Calculated properties

[r2SCAN on r2SCAN+rVV10 geometries] adsorbate-free Ru(0001), intact adsorbed O2, adsorbed at an areal density of 0.99/nm² (remark: at best metastable, as a reacted form is lower): work function after adsorption = 5.31 eV